With r²SCAN+U, we obtain for Mg1 O12 V5 (P1, triclinic) a ⟨q_Bader⟩(Mg) of 1.78 e, a ⟨q_Bader⟩(V) of 2.23 e and a ⟨q_Bader⟩(O) of -1.08 e.
With r²SCAN, we obtain for Si1 Te2 Zr4 (I4/mcm, tetragonal) an imaginary part of the dielectric constant due to interband transitions at 0.5 eV of 32, an imaginary part of the dielectric constant due to interband transitions at 0.75 eV of 32, an imaginary part of the dielectric constant due to interband transitions at 1 eV of 22, an imaginary part of the dielectric constant due to interband transitions at 1.25 eV of 24, an imaginary part of the dielectric constant due to interband transitions at 1.5 eV of 23 and an imaginary part of the dielectric constant due to interband transitions at 2 eV of 17.
Calculations on InAlF4 (C2/c) with r²SCAN yield an effective mass of electrons along the crystallographic c axis of 0.46 m_e, an effective mass of electrons along the crystallographic b axis of 0.68 m_e and an electron effective mass perpendicular to the bc plane of 32 m_e.
With r²SCAN, we obtain for C2 N4 Sr1 Zn1 (Cmcm, orthorhombic) a magnitude of e²qQ/h at the Zn site of 7.91 MHz and a highest Zn NQR frequency of 2.21 MHz.